compound & system & method & remark & result \\
\hline
Ir(111)-(2×2) with 0.25 ML of O in fcc sites & I atom (bonded to H, and to Ir of the surface; donating an H bond to O) of intact adsorbed HI, surface coverage 0.98 nm⁻² & r2SCAN ΔSCF on r2SCAN+rVV10 geometries & its lab check passed, but had no case like this; at best metastable, as a reacted form is lower & core-level I 3d5/2 binding energy (from the Fermi level, calibrated to one measured line) 620.65 eV \\
O vacancy with added NH near the interface of HfO2/SiO2 on Si0.75Ge0.25(001) strained to Si & within the amorphous SiO$_2$ network, 0.1 Å beyond interface 1, where the upper (001) surface of Si$_{0.75}$Ge$_{0.25}$ joins it & r2SCAN meta-GGA & one site in one model; shallow levels aren't counted & stable charge across the gap of Si0.75Ge0.25 0.00 e \\